First-principles data

Calculations on Mn replacing Si in 4H-SiC (4H polytype, quasi-cubic (k) Si site, charge -1, 4 unpaired electrons, no free-carrier scattering, 1e20 defects/cm³, averaged over directions) with r2SCAN + T-matrix and Boltzmann transport (remark: this method missed its lab check on dopants that give free carriers; the defect's scattering is probably a little low; leaves out scattering by the defect's spin or reorientation; rough, as its electronic state depends on the k-points; sensitive to a small gap between the defect's levels) yield a κ$_{lat}$ at 300 K with boundary scattering (L = 20 nm) of 23.4 W/m-K, a κ$_{lat}$ at 300 K with boundary scattering (L = 100 nm) of 45.9 W/m-K and a κ$_{lat}$ at 300 K with boundary scattering (L = 1000 nm) of 77.7 W/m-K.